Q: What does LDA give for a Pd5Zn2(110) slab in I4/mmm, No. 139?
A: The work function φ is 5.31 eV.

Task: estimate the r2SCAN result for a NbW3(103) slab in Immm, No. 71.
Answer: work function φ 3.94 eV